Calculated properties

DFT-PBEsol predicts that the SrIn₈ (100) surface (I4/mmm) (slab thickness = 4.9 Å) has a γ_surf of 0.58 J m⁻².
MS1 gives the (11-20) surface of HfWN (P3m1) (6.2 Å film) (remark: doubtful: it includes the strain energy of another functional's geometry) a γ_surf of 2.41 J m⁻².